We ran r2SCAN+rVV10//rev-vdW-DF2 on SiHF₃ adsorbate on CoSi₂(111), Si-terminated (remark: the same calculation in rev-vdW-DF2 missed its lab check) and found that its E_ads (negative if bound) is -0.23 eV and its ΔE_form with HF, SiH₄ and H₂ gases as the energy reference is -4.39 eV.

When the gas-phase dissociative electron attachment e⁻ + Htfac → CH3C(O)CHC(CF2)OH + F⁻ (parent molecule: trifluoroacetylacetone (enol)) is calculated with ωB97M-V//ωB97X-D3(BJ) (remark: not checked against measurements), the 0 K thermochemical threshold energy is 1.57 eV.

When a vacancy of O in wurtzite ZnO [P63mc] (net spin 1 μB at charge +1 and 0 μB at charge 0) is calculated with DD-r2SCAN (remark: one charge is never the lowest (negative U)), the ε(+/0) − Ev is 1.93 eV and the Ec − ε(+/0) is 1.42 eV.

When an O atom (neighbours Zn at 1.93 Å (which has 4 O), In at 2.10 Å (6 O), Zn at 2.11 Å (5 O), In at 2.16 Å (5 O)) in low-density amorphous InGaZnO₄ (5.24 g/cm³) (defect-free, quenched sample 2, 1 eV broadening, energy scale calibrated to ZnO's measured peak) is calculated with LAK with a full core hole on r2SCAN geometries (remark: such values missed their lab check; a learned potential made the glass), the rising-edge energy at 0.25 Mb in the O K-edge absorption spectrum is 531.85 eV, the O K-edge absorption centroid position in the 528–548 eV window is 538.42 eV, the O K-edge XANES peak energy (peak 1 of 2) is 533.9 eV and the O K-edge XAS peak position (peak 2 of 2) is 537.4 eV.

When the band of the antisymmetric deformation of CH3 bonded to C (2 modes per cell) at the reacting site after the step OH* + EtSH → SEt* + H2O on hydroxylated (1̄11) face of monoclinic-phase HfO₂ with singly coordinated OH at 2.3 nm⁻² and bridging OH at 2.3 nm⁻² (1.3 nm² cell) is calculated with rev-vdW-DF2 (remark: such values missed their lab check in r2SCAN+rVV10; the product may have lower forms), the intensity-weighted band centre (harmonic) is 1427 cm^-1.

We ran B2GP-PLYP-D3(BJ)//ωB97X-D3(BJ) on the gas-phase ion-pair formation e⁻ + SiMeF3 → SiF3⁻ + CH3⁺ + e⁻ (remark: not checked against measurements) and found that its 0 K thermochemical threshold energy is 11.74 eV.

We ran r2SCAN+rVV10 on an inhibitor layer of p-toluidine (bound by toluidine → C7H8N* + ½ H2) on bare Ru(0001) (1.57 nm² cell, 0.6 molecules per nm²) and found that its mean interatomic distance of the C-Ru bonds to the surface is 2.24 Å, its mean interatomic distance of the N-Ru bonds to the surface is 2.11 Å, its mean charge of a molecule's largest adsorbed fragment from Bader analysis is -0.63 e and its dipole moment change per cell with respect to the uninhibited surface (positive end outward = positive) is 0.61 e Å.

When an O atom (bonded to 2 In and 1 Ga at 1.82 to 2.13 Å) in amorphous In-Ga oxide (In:Ga = 3:1) (defect-free, quenched sample 3) is calculated with LAK on r2SCAN geometries (remark: such values missed their lab check; a learned potential made the glass), the ¹⁷O quadrupole coupling C_Q (eQV_zz/h) is -2.97 MHz.

We ran r2SCAN+rVV10//rev-vdW-DF2 on the reaction cyclo[C(CH2CH3)(SiCl2)CHCHCHCH]* → (EtCp)* + SiCl2* on Ru/Si-terminated CsCl-type RuSi(110) (remark: not checked against measurements) and found that its ΔE_rxn (species adsorbed separately) is 0.05 eV.

When a C vacancy in 4H-CSi [No. 186] (4H polytype, charge +1, spin 1/2, on the quasi-cubic site of C, about Cs symmetry, nucleus: Si with 4 C at 1.88 to 1.89 Å, 5.1 Å from the atom with the most spin) is calculated with r2SCAN on HSE06 geometries (remark: the isotropic part lacks core polarization), the isotropic part of the ²⁹Si hyperfine tensor is -16.0 MHz and the anisotropic ²⁹Si hyperfine constant b (A∥ = a + 2b) is -1.02 MHz.

We ran r2SCAN+rVV10 on one H2O molecule in amorphous SiCN:H with a hydrogen content of 39 at.% (simulation cell Si₃₆N₂₂C₂₈H₅₄) (at one cell's bottleneck, centred 2.03 Å from the nearest atom of the undisturbed glass, closest contact H to H 1.46 Å, at the transition state) (remark: the glass is a bond-switching model; for the intact gas, which may also react with the glass) and found that its guest harm. vib. freq. (7th highest, glass fixed) is 210 cm^-1 and its guest harm. vib. freq. (8th highest, glass fixed) is 150 cm^-1.

When (Al, Ta)-codoped t-HfO₂ (P42/nmc) with dopants on 6.25% and 6.25% of cation sites, respectively (clamped to the polar phase's (001) plane at +2% biaxial strain, in its own lowest orientation, one quasi-random Hf28Al2Ta2O64 cell) is calculated with DFT (PBEsol) (remark: not checked against measurements; the tetragonal cell is distorted, and is tetragonal only on average), the average ion-clamped dielectric constant ε∞ is 4.98.

When a Zn atom (neighbours O at 1.93, 1.94 and 1.97 Å; nearest metal Ga at 3.09 Å; 1.9 Å from the defect) at an O vacancy (charge +1; the missing O was bonded to 2 Ga and 1 Zn; nearest metals Ga at 1.9 Å, Zn at 1.9 Å, Ga at 2.5 Å, Zn at 3.0 Å and Ga at 3.4 Å) in amorphous ternary oxide containing gallium and zinc in a mole ratio of 1 to 1 is calculated with LAK on r2SCAN geometries (remark: not checked against measurements; a learned potential made the glass; the isotropic part lacks core polarization; this form is never the stable one in HSE06), the a_iso(⁶⁷Zn) is 91.0 MHz, the smallest-magnitude ⁶⁷Zn A-tensor principal component is 82.0 MHz, the principal ⁶⁷Zn hyperfine coupling constant of intermediate magnitude is 85.0 MHz and the ⁶⁷Zn hyperfine tensor eigenvalue of greatest magnitude is 107 MHz.

We ran DFT (r2SCAN) on a P-on-Si substitution in sinoite (N₂OSi₂) (charge +1, C1 symmetry, atom: the defect's P, with 1 O and 3 N as neighbours) and found that its ωE (stiffest axis, all other atoms clamped) is 683 cm^-1, its Einstein wavenumber along the intermediate principal axis (all other atoms fixed) is 659 cm^-1 and its ν̃_E (softest axis, all other atoms fixed) is 650 cm^-1.

We ran r2SCAN on r2SCAN+rVV10 geometries on the reaction Si-O + H2O → Si-OH + H-O of one molecule with one Si-O bond in amorphous SiOC (9 at.% C, no H, modeled as Si₄₂C₁₀O₆₄) (at one 1.63 Å bond picked as typical, with the attacked Si bonded to 4 O, and the leaving O to 2 Si at an angle of 134° to the bond) (remark: not checked against measurements; the glass is a bond-switching model) and found that its energy of the molecular precursor state relative to the gas-phase molecule plus the empty glass is 0.05 eV.

When gaseous WO(NH2)2⁺ (doublet, cation of: diamidooxotungsten) is calculated with ωB97X-D3(BJ), the zero-point energy is 1.504 eV, the ω_min (harmonic) is 60 cm^-1 and the highest ν_harm is 3599 cm^-1.